DFT results

LaBO3 in C2/c by r²SCAN => magnetic moment 0.0 Bohr magnetons per atom